First-principles data

With PBE+D3(BJ), we obtain for MoTe$_8$W$_3$ (space group Pm, no. 6) (sheared by +1.12% between the [001] and [100] axes) a density of states within about 0.4 eV of the Fermi level of 0.314 states/eV per atom, an energy relative to the unstrained cell of 0.066 meV/atom and a shear stress of 0.057 GPa. With r2SCAN, we obtain for PtSi$_8$Ti$_6$Zr (space group Pm, no. 6) (uniaxial strain ∥ [001]: +2.25%) a density of states within about 0.4 eV of the Fermi level of 0.476 states/eV per atom, an energy relative to the unstrained cell of 1.653 meV/atom and a uniaxial stress, positive in tension of 1.669 GPa. With PBEsol, we obtain for AlN$_3$Zr$_4$ (space group P6$_3$/mmc, no. 194) (pressure: 5 GPa) a density of states within about 0.4 eV of the Fermi level of 0.247 states/eV per atom. Calculations on Mo$_3$S$_8$Ta (space group P$\bar{6}$m2, no. 187) (-1.5% biaxial strain parallel to (0001)) with r²SCAN+D3(BJ) yield a density of states within about 0.4 eV of the Fermi level of 0.164 states/eV per atom, an energy relative to the unstrained cell of 7.506 meV/atom and a mean in-plane stress, positive in tension of -4.531 GPa. Calculations on AsAuCs$_2$I$_6$ (space group P4/mmm, no. 123) (P4/mmm chemical order, 33% hetero-pairs) with PBE yield a density of states within about 0.4 eV of the Fermi level of 0.208 states/eV per atom. With GFN1-xTB (tight binding), we obtain for CGe$_7$ (space group P3m1, no. 156) (sheared by +4.5% between the [0001] and [1$\bar{1}$00] axes) a density of states within about 0.4 eV of the Fermi level of 0.178 states/eV per atom, an energy relative to the unstrained cell of 2.996 meV/atom and a shear stress of 1.043 GPa. Calculations on Au$_{10}$BiIn (space group C2, no. 5) (-1.5% biaxial strain parallel to (100)) with PBEsol yield a density of states within about 0.4 eV of the Fermi level of 0.288 states/eV per atom, an energy relative to the unstrained cell of 4.488 meV/atom and a mean in-plane stress, positive in tension of -2.624 GPa. Calculations on GeNi$_4$Pt$_4$Si$_7$ (space group Pm, no. 6) (-1.2% biaxial strain parallel to (001)) with PBE yield a density of states within about 0.4 eV of the Fermi level of 0.317 states/eV per atom, an energy relative to the unstrained cell of 4.015 meV/atom and a mean in-plane stress, positive in tension of -3.794 GPa. With PBE, we obtain for HfRe$_3$VZr (space group P6$_3$mc, no. 186) (+3% biaxial strain parallel to (0001)) a density of states within about 0.4 eV of the Fermi level of 0.784 states/eV per atom, an energy relative to the unstrained cell of 35.67 meV/atom and a mean in-plane stress, positive in tension of 10.73 GPa. Calculations on Nb2Re2S3Se5 (space group P3m1) with optB86b-vdW yield a density of states within about 0.4 eV of the Fermi level of 0.772 states/eV per atom. Calculations on Co$_8$NbTa$_2$Ti (space group P3m1, no. 156) with r2SCAN (remark: doubtful) yield a density of states within about 0.4 eV of the Fermi level of 1.255 states/eV per atom, a spin polarisation near the Fermi level of -20.17 % and a largest spin moment on one atom of 1.532 μB. Calculations on Hf2PtNiSi2 (space group P21/m) (on the lattice of Ti2PtNiSi2) with PBEsol yield a density of states within about 0.4 eV of the Fermi level of 0.316 states/eV per atom. Calculations on IrCu5Al6 (space group Pmmm) with r²SCAN+SOC yield a density of states within about 0.4 eV of the Fermi level of 0.214 states/eV per atom. Calculations on V2STe2 (space group P3m1) (-3.6% biaxial strain in the (0001) plane) with optB86b-vdW yield a density of states within about 0.4 eV of the Fermi level of 0.655 states/eV per atom and a largest spin moment on one atom of 1.063 μB. Calculations on MoN$_2$W (space group P3m1, no. 156) with rVV10 yield a density of states within about 0.4 eV of the Fermi level of 0.397 states/eV per atom. With LDA, we obtain for MoSTe (space group P3m1, no. 156) a density of states within about 0.4 eV of the Fermi level of 0.116 states/eV per atom. Calculations on Co$_4$Fe$_7$Pt$_3$ (space group P4/mmm, no. 123) with PBE yield a density of states within about 0.4 eV of the Fermi level of 0.779 states/eV per atom, a spin polarisation near the Fermi level of -54.36 % and a largest spin moment on one atom of 3.055 μB. Calculations on HfO$_8$Ru$_2$Ti (space group P2/m, no. 10) with LAK (remark: doubtful: the average over energy may be far from the value at the Fermi level itself, and can even change the other way) yield a density of states within about 0.4 eV of the Fermi level of 0.612 states/eV per atom. With rSCAN, we obtain for Ca$_2$O$_4$Ta (space group Cmce, no. 64) a density of states within about 0.4 eV of the Fermi level of 0.353 states/eV per atom. Calculations on Ta2CN (space group Imm2) (Imm2 order with 75% unlike pairs) with PBEsol yield a density of states within about 0.4 eV of the Fermi level of 0.482 states/eV per atom and an energy relative to the Imm2 order with 62% unlike pairs of -6.186 meV/atom. With LDA, we obtain for HfNb5N6 (space group C2/m) a density of states within about 0.4 eV of the Fermi level of 0.351 states/eV per atom. Calculations on Fe$_3$Ni$_3$O$_8$ (space group Imm2, no. 44) (uniaxial strain ∥ [001]: +1.6%) with LDA (remark: doubtful) yield a density of states within about 0.4 eV of the Fermi level of 0.685 states/eV per atom, a spin polarisation near the Fermi level of -67.50 % and a largest spin moment on one atom of 3.282 μB. With PBE, we obtain for CoIr$_2$RuSi$_8$ (space group P2/m, no. 10) (uniaxial strain ∥ [010]: +3%, transverse dimensions constant) a density of states within about 0.4 eV of the Fermi level of 0.464 states/eV per atom, an energy relative to the unstrained cell of 7.558 meV/atom and a uniaxial stress, positive in tension of 5.341 GPa. Calculations on Ge$_5$Pb$_2$Si$_5$ (space group P3m1, no. 156) (+1.6% biaxial strain parallel to (0001)) with PBE yield a density of states within about 0.4 eV of the Fermi level of 0.099 states/eV per atom. With r2SCAN, we obtain for Al$_9$Ru$_2$ (space group P2$_1$/c, no. 14) (pressure: 6 GPa) a density of states within about 0.4 eV of the Fermi level of 0.351 states/eV per atom. With WC, we obtain for F$_5$O$_7$V$_6$ (space group Amm2, no. 38) (Amm2 chemical order, 43% hetero-pairs) a density of states within about 0.4 eV of the Fermi level of 0.443 states/eV per atom, a spin polarisation near the Fermi level of 91.75 % and a largest spin moment on one atom of 1.583 μB. Calculations on CoNi$_3$Si$_8$ (space group P4/mmm, no. 123) with LDA yield a density of states within about 0.4 eV of the Fermi level of 0.192 states/eV per atom. Calculations on C$_6$Ta$_5$ (space group P6$_3$/mcm, no. 193) with PBEsol yield a density of states within about 0.4 eV of the Fermi level of 0.316 states/eV per atom. With r2SCAN, we obtain for Mo$_3$Se$_3$Te$_5$Zr (space group Pm, no. 6) (+2.25% biaxial strain parallel to (001)) a density of states within about 0.4 eV of the Fermi level of 0.443 states/eV per atom. With r2SCAN, we obtain for NSeTa (space group P2$_1$/c, no. 14) a density of states within about 0.4 eV of the Fermi level of 0.106 states/eV per atom. With RPBE, we obtain for Co$_6$Nb$_7$ (space group R$\bar{3}$m, no. 166) a density of states within about 0.4 eV of the Fermi level of 1.121 states/eV per atom. With r²SCAN+rVV10, we obtain for WMo2VSO7 (space group Cm) (remark: doubtful) a density of states within about 0.4 eV of the Fermi level of 0.190 states/eV per atom.